DFT results

With HSE06, we obtain for a nearest-neighbor v_Hf–v_O pair in ordered Hf0.5Zr0.5O2 (Pc) (ordered alloy structure) (remark: the host may rearrange around v_Hf–v_O(+2); a lower state of v_Hf–v_O(+2) may be missing; the host may rearrange around v_Hf–v_O(+1)) a transition level above valence band (+2/+1) of 1.29 eV and a transition level below conduction band (+2/+1) of 4.29 eV.